## NaCrO2 (C2/m, no. 12)
GGA-PBE results
volume: 10.4 Å³ per atom

## ScNbZr2H6 (Amm2, no. 38), at 1.5 GPa
GGA-PBE results
density of states within about 0.2 eV of the Fermi level: 0.556 states/eV per atom

## MgCdTe2 (P3m1)
HSE06@PBE results
calculated smallest direct gap: 2.111 eV

## YScAlN3 (Cm), +3% uniaxial strain along [010], other dimensions held
LDA results
hole mass (harmonic mean over directions): 0.419 m_e

## HfTaNbN3 (I4mm, no. 107)
GGA-PBEsol results
formation energy: -1.44 eV per atom

## Li2NbBiO6 (R3, no. 146), -0.5% biaxial strain in the (0001) plane
PET-MAD-S 1.6+D3(BJ) (machine-learned potential) results
volume: 11.4 Å³ per atom

## PbSi9 (I-4m2, no. 119)
GGA-PBEsol results
formation energy: 0.14 eV per atom

## Fe2TiO5 (Cmc21, no. 36), +3% uniaxial strain along [100]
GGA-PBE results
electron effective mass: 2.24 electron masses

## InCl, 2D slab, on the lattice of InBr
WC results
hole mass (harmonic mean over directions): 0.694 m_e

## rock salt RbI (Fm-3m, no. 225), at 1 GPa
GW (G0W0 from LDA) results
calculated smallest direct gap: 5.988 eV
observed: RbI (rocksalt, Fm-3m) at ambient pressure: band gap = 6.1 eV

## In4GaSb3N2 (Imm2, no. 44)
PET-MAD-S 1.6 (machine-learned potential) results
lowest optical phonon at the zone centre (negative if imaginary): 38.30 cm⁻¹

## LiBiCr4O8 (Imm2, no. 44)
PW91 results
volume: 11.6 Å³ per atom